DFT results

the reaction CH3NCH* → CH3N* + CH* on Al-terminated NiAl(100) was studied in harmonic transition-state theory on optB88-vdW//rev-vdW-DF2 (remark: the same calculation in rev-vdW-DF2 missed its lab check on barriers), where its decadic logarithm of the forward rate coefficient in s⁻¹ at 200 °C equals 2.7, its decadic logarithm of the forward rate coefficient in s⁻¹ at 300 °C equals 4.7, its decadic logarithm of the forward rate coefficient in s⁻¹ at 400 °C equals 6.1 and its log₁₀(k_−1/s⁻¹), reverse step, per site with θ = 1 for each reacting adsorbate, T = 300 °C equals 2.4. An In atom (with a share of the trapped electrons; neighbours O at 2.14, 2.17, 2.19 and 2.32 Å; nearest metal Ga at 2.75 Å; 1.62 Å from the defect) at an O vacancy (charge 0; the missing O was bonded to 2 In and 1 Ga; nearest metals Ga at 1.5 Å, In at 1.6 Å, In at 2.3 Å, In at 3.2 Å and In at 3.5 Å) in amorphous In-Ga-Zn-O (In:Ga:Zn = 10:1:1) was studied in HSE06 ΔSCF on r²SCAN geometries (remark: not checked against measurements; a learned potential made the glass), where its In 3d chemical shift in binding energy, referenced to the average of all In sites in the defect-free film equals 0.07 eV. Within RPBE//rev-vdW-DF2, the dissociation of adsorbed Si2H6 into adsorbed SiH3SiH2 and H on the I-covered, Si-terminated Mo3Si(110) surface (5.9 I nm⁻²) (in-plane cell area 1.35 nm²) (remark: getting through the layer probably has a higher barrier) is found to have an E_a,rev (from separately adsorbed products) of 0.29 eV and an E_a,app (from the gas-phase reactant) of 1.34 eV. A surface Zn atom (bonded to 3 O, and to N of the adsorbate; 0.1 Å above the adsorbate-free surface's top heavy atom; one of 2 alike) beside the adsorbed product of the step SiH(NMe2)3 → SiH(NMe2)2* + NMe2* on pristine wurtzite ZnO(10-10) (at a coverage of 0.75/nm²) was studied in r²SCAN ΔSCF on r²SCAN+rVV10 geometries (remark: its lab check passed, but had no case like this; the product may have lower forms), where its Zn 2p3/2 binding energy shift relative to the substrate peak equals -0.17 eV, its initial-state contribution to the Zn 2p3/2 core-level shift relative to the substrate peak equals -0.12 eV and its Zn 2p3/2 final-state shift vs. the substrate line equals -0.05 eV.